Relaxed structures from a DFT study of the aqueous cleavage of the Si-N bond of Si(NH2)(OH)2-NH2 (a cluster model of silicon nitride) by OH⁻ with N(CH3)4⁺; 3 further explicit waters, its parts already together

They can include metastable forms and fragments. Learned potentials proposed many of the starting structures.

The reactants' complex (4 C, 25 H, 3 N, 6 O and 1 Si atoms, singlet), relaxed in B3LYP-D4 in a continuum of water:
39
pbc="F F F"
N 1.825 1.496 -0.385
Si 2.235 0.059 0.514
O 2.927 -0.976 -0.616
O 1.003 -0.639 1.235
N 3.419 0.608 1.673
O -0.881 0.625 2.496
C -2.982 -0.675 -2.596
N -1.946 -0.636 -1.514
C -1.704 0.785 -1.102
C -2.427 -1.423 -0.331
C -0.667 -1.232 -2.022
O 0.072 2.957 1.293
O 0.533 -3.204 0.948
O 2.415 2.972 2.918
H 1.356 1.341 -1.278
H 2.595 2.147 -0.547
H 3.004 -1.903 -0.346
H -0.153 0.116 2.002
H 4.33 0.881 1.299
H 3.58 -0.03 2.454
H 2.793 2.15 2.508
H -3.907 -0.233 -2.207
H -2.612 -0.098 -3.452
H -3.148 -1.721 -2.881
H -0.943 0.793 -0.316
H -2.645 1.204 -0.727
H -1.354 1.346 -1.976
H -2.595 -2.459 -0.648
H -1.659 -1.383 0.448
H -3.362 -0.975 0.026
H -0.863 -2.267 -2.328
H 0.071 -1.207 -1.213
H -0.322 -0.638 -2.876
H 0.654 2.482 0.639
H -0.385 2.216 1.755
H 1.154 -3.654 1.538
H 0.733 -2.222 1.063
H 1.567 3.088 2.436
H -1.712 0.308 2.114

The products' complex (4 C, 25 H, 3 N, 6 O and 1 Si atoms, singlet), relaxed in B3LYP-D4 in a continuum of water:
39
pbc="F F F"
N 3.35 -0.796 -1.886
Si 2.105 -0.911 -0.664
O 2.579 -1.902 0.603
O 0.754 -1.402 -1.344
N 0.558 2.447 -1.12
O 2.067 0.548 0.095
C -0.927 -0.948 2.454
N -1.58 0.306 1.957
C -2.894 0.496 2.651
C -1.804 0.2 0.478
C -0.689 1.477 2.247
O -0.781 -3.308 -0.443
O 2.212 0.932 -3.852
O -0.408 0.121 -3.102
H 3.506 -1.639 -2.441
H 4.259 -0.454 -1.57
H 2.63 -2.847 0.401
H -0.106 2.897 -0.487
H 0.012 1.954 -1.831
H 1.067 3.193 -1.598
H 1.528 1.277 -0.354
H -0.762 -0.851 3.533
H -1.593 -1.794 2.244
H 0.026 -1.076 1.93
H -3.356 1.417 2.276
H -3.532 -0.368 2.431
H -2.711 0.571 3.729
H -0.84 0.029 -0.011
H -2.477 -0.645 0.291
H -2.256 1.135 0.127
H 0.269 1.315 1.742
H -0.546 1.544 3.332
H -1.173 2.384 1.868
H -1.422 -2.874 0.138
H -0.181 -2.561 -0.764
H 1.263 0.726 -3.706
H 2.67 0.363 -3.179
H 0.021 -0.502 -2.423
H -0.834 -0.457 -3.751

An intermediate (4 C, 25 H, 3 N, 6 O and 1 Si atoms, singlet), relaxed in B3LYP-D4 in a continuum of water:
39
pbc="F F F"
N -0.374 1.667 -0.997
Si 0.485 1.45 -2.537
O 1.827 2.453 -2.865
O -0.572 2.665 -3.326
N -0.036 0.194 -3.67
O 1.586 0.228 -1.812
C 1.541 0.098 2.066
N 0.478 -0.727 2.725
C 0.901 -2.166 2.738
C -0.807 -0.591 1.964
C 0.279 -0.251 4.133
O -2.81 0.42 -0.684
O 0.489 -2.184 -1.185
O -1.944 -1.492 -2.519
H 0.104 1.34 -0.16
H -0.71 2.615 -0.83
H 1.554 3.285 -3.276
H -1.509 2.432 -3.292
H -2.381 -0.911 -1.856
H 0.632 -0.556 -3.847
H 2.122 0.586 -1.091
H 1.677 -0.264 1.04
H 1.215 1.145 2.059
H 2.471 -0.011 2.637
H 1.046 -2.494 1.702
H 1.838 -2.248 3.301
H 0.112 -2.756 3.219
H -0.643 -0.942 0.94
H -1.571 -1.199 2.462
H -1.098 0.465 1.962
H -0.03 0.801 4.103
H -0.5 -0.865 4.601
H 1.227 -0.356 4.674
H -3.468 1.018 -1.068
H -1.923 0.882 -0.827
H 0.916 -1.309 -1.377
H -0.405 -2.084 -1.575
H -1.311 -0.864 -2.976
H -0.407 0.525 -4.557

An intermediate (4 C, 25 H, 3 N, 6 O and 1 Si atoms, singlet), relaxed in B3LYP-D4 in a continuum of water:
39
pbc="F F F"
N 1.51 -3.697 -0.809
Si 1.983 -1.74 -0.361
O 1.006 -1.421 -1.714
O 2.345 -0.088 -0.001
N 3.631 -2.202 -0.579
O 1.155 -2.065 1.067
C -2.499 2.701 -1.527
N -1.348 2.107 -0.773
C -1.193 2.813 0.541
C -0.091 2.263 -1.574
C -1.607 0.65 -0.528
O -1.58 -2.398 1.246
O 0.949 0.204 2.344
O -1.554 -0.117 2.9
H 1.91 -4.355 -0.135
H 1.821 -3.99 -1.739
H 0.914 -0.468 -1.854
H 1.902 0.212 0.83
H 3.944 -3.062 -1.02
H 4.362 -1.498 -0.555
H 0.497 -3.831 -0.783
H -2.598 2.174 -2.483
H -3.409 2.579 -0.927
H -2.293 3.765 -1.696
H -2.118 2.686 1.115
H -0.349 2.365 1.078
H -1.006 3.875 0.346
H -0.222 1.744 -2.531
H 0.737 1.818 -1.011
H 0.086 3.333 -1.74
H -2.532 0.554 0.052
H -1.705 0.146 -1.496
H -0.764 0.237 0.033
H -1.699 -1.624 1.842
H -0.608 -2.388 1.084
H -0.55 0.034 2.736
H 1.088 -1.244 1.66
H -1.625 -0.358 3.834
H 1.507 0.287 3.131

An intermediate (4 C, 25 H, 3 N, 6 O and 1 Si atoms, singlet), relaxed in B3LYP-D4 in a continuum of water:
39
pbc="F F F"
N -1.103 1.423 2.793
Si -1.673 2.069 1.268
O -1.261 1.292 -0.153
O -2.186 3.681 1.179
N 0.196 2.917 1.081
O -3.264 1.408 1.415
C 0.521 -1.144 -1.993
N 1.933 -1.085 -1.491
C 2.102 0.113 -0.605
C 2.238 -2.329 -0.712
C 2.873 -0.981 -2.655
O -1.825 -2.495 0.565
O -3.118 -0.543 -0.46
O -0.051 -1.197 2.282
H -1.831 1.159 3.454
H -0.419 -0.289 2.425
H -1.932 0.586 -0.408
H -3.582 -0.665 -1.299
H 0.292 3.362 0.165
H 0.941 2.219 1.146
H -0.338 1.871 3.293
H 0.422 -2.021 -2.644
H -0.152 -1.227 -1.134
H 0.313 -0.225 -2.553
H 1.869 1.013 -1.186
H 1.413 0.019 0.242
H 3.14 0.141 -0.254
H 1.546 -2.386 0.136
H 2.108 -3.194 -1.373
H 3.274 -2.271 -0.357
H 2.738 -1.863 -3.291
H 2.635 -0.067 -3.213
H 3.899 -0.939 -2.272
H -3.424 0.683 0.761
H -2.457 -3.019 1.078
H -2.385 -1.751 0.119
H -0.691 -1.641 1.677
H 0.39 3.637 1.781
H -3.152 3.736 1.19
